DFT results

Q: What does r2SCAN's bands fitted to HSE06's (with spin-orbit coupling) give for Ca3Hg3Sb4 (space group I-43d) (temperature: 300, bands: hse06, carriers: electrons, doping: 19)?
A: The HSE06+SOC band gap of the bands used is 0.46 eV.

Q: What does r2SCAN's bands fitted to HSE06's (with spin-orbit coupling) give for pyrite-type CdS2 (space group No. 205) (temperature: 900, bands: hse06, carriers: electrons, doping: 19)?
A: The HSE06+SOC band gap of the bands used is 2.21 eV.

Q: What does r2SCAN's bands fitted to HSE06's (with spin-orbit coupling) give for monoclinic AgZnGaS3 (space group No. 8)?
A: The HSE06+SOC band gap of the bands used is 1.93 eV.

Q: What does r2SCAN's bands fitted to HSE06's (with spin-orbit coupling) give for Ra2SiSb4 (space group I-42d) (temperature: 300, bands: hse06, carriers: electrons, doping: 19)?
A: The HSE06+SOC band gap of the bands used is 0.67 eV.

Q: What does r2SCAN's bands fitted to HSE06's (with spin-orbit coupling) give for monoclinic CsGaP2 (space group No. 4) (temperature: 900, bands: hse06, carriers: electrons, doping: 19)?
A: The HSE06+SOC band gap of the bands used is 2.43 eV.

Task: estimate the r2SCAN's bands fitted to HSE06's (with spin-orbit coupling) result for tetragonal AgAu2Ge2Si3P6 (space group No. 121) (temperature: 900, bands: hse06, carriers: holes, doping: 19).
Answer: HSE06+SOC band gap of the bands used 0.74 eV

Q: What does r2SCAN's bands fitted to HSE06's (with spin-orbit coupling) give for wurtzite beryllium telluride (temperature: 300, bands: hse06, carriers: holes, doping: 19)?
A: The HSE06+SOC band gap of the bands used is 2.60 eV.

Q: What does r2SCAN's bands fitted to HSE06's (with spin-orbit coupling) give for trigonal CaBiTe4 (space group No. 164) (temperature: 600, bands: hse06, carriers: holes, doping: 19)?
A: The HSE06+SOC band gap of the bands used is 0.38 eV.